First-principles data

Ru(CH3)Cl(CO)3* dissociation into RuCl(CO)3* and CH3* on the Al/Ru-terminated RuAl(110) surface; rev-vdW-DF2; Ru-C separation at the saddle point for the dissociating bond 2.53 Å; magnitude of the TS imaginary frequency with the slab atoms held fixed 67 cm⁻¹; net atomic Bader charges summed over the adsorbate in the transition state -2.00 e; zero-point vibrational energy correction to the forward reaction barrier -0.09 eV